First-principles data

When HfVAu4 (space group P4/mmm) is calculated with r2SCAN, the bulk modulus B is 153 GPa.